Q: What does RPBE give for In diffusion in bulk fcc Ir (remark: the same calculation in r2SCAN missed its lab check)?
A: The Em of the substitutional In–Ir vacancy pair is 2.46 eV.